Calculated properties

monoclinic iron tetraphosphide (space group C2/c)
functional: PBE
net magnetic moment μ: 0.00 μB/atom